First-principles data

Crystal & Symmetry & Case & Method & Result \\
\hline
tetragonal CaAuZn$_{2}$Ga & I4mm, tetragonal & at the lattice parameters of SrAuZn$_{2}$Ga & PET-OMat-S (machine-learned potential) & elastic constant C44 15.39 GPa; Poisson's ratio (Hill average) 0.358; longitudinal speed of sound in a polycrystal 3.188 km/s; transverse speed of sound in a polycrystal 1.498 km/s; elastic Debye temperature 180.6 K \\
Sr5CaCd4 & P4/mmm & - & PET-OMat-S (machine-learned potential) & elastic constant C44 15.66 GPa; Poisson's ratio (Hill average) 0.224; longitudinal speed of sound in a polycrystal 2.995 km/s; transverse speed of sound in a polycrystal 1.787 km/s; elastic Debye temperature 177.2 K \\
cubic Xe & Fm$\bar{3}$m, cubic & - & HSE06+D3 & elastic constant C44 1.34 GPa; Poisson's ratio (Hill average) 0.277 \\
tetragonal CrRh$_{4}$RuAl$_{2}$ & P4/mmm, tetragonal & - & SevenNet-l3i5 (machine-learned potential) & elastic constant C44 111.8 GPa; Poisson's ratio (Hill average) 0.348; longitudinal speed of sound in a polycrystal 5.624 km/s; transverse speed of sound in a polycrystal 2.714 km/s; elastic Debye temperature 377.9 K \\